compound, space group, case, functional, remark, thermoelectric power at 600 K and a carrier density of 1e+18 cm⁻³ [μV K⁻¹], thermoelectric power at 600 K and a carrier density of 1e+19 cm⁻³ [μV K⁻¹], thermoelectric power at 600 K and a carrier density of 1e+20 cm⁻³ [μV K⁻¹], thermoelectric power at 600 K and a carrier density of 1e+21 cm⁻³ [μV K⁻¹]
MgB12C2, Imma, holes, HSE06 with spin–orbit coupling, -, 666, 469, 284, 149
Ca2RhTaO6, No. 14, holes, r2SCAN with spin–orbit coupling, "The undoped crystal's own electrons and holes change the coefficient by 10 μV/K or more up to 10¹⁸ per cm³ at 900 K, and the second set's often at heavier doping and lower temperature too. Those values hang on the gap, and on giving electrons and holes the same relaxation time. r2SCAN usually makes a gap too narrow. HSE06 gives these bands a gap of 2.93 eV; The holes are so heavy that they may hop rather than move in bands, which the calculation assumes", 833, 635, 436, 240
ZrSe2, No. 166, holes, r2SCAN with spin–orbit coupling, "The undoped crystal's own electrons and holes change the coefficient by 10 μV/K or more up to 10¹⁹ per cm³ at 600 K and up to 10¹⁹ at 900 K, and the second set's often at heavier doping and lower temperature too. Those values, of which some even have their sign reversed, hang on the gap, and on giving electrons and holes the same relaxation time. r2SCAN usually makes a gap too narrow. HSE06 gives these bands a gap of 0.71 eV", 158, 346, 192, 65
BaS4O13, No. 15, holes, r2SCAN with spin–orbit coupling, "The holes are so heavy that they may hop rather than move in bands, which the calculation assumes", 818, 619, 421, 220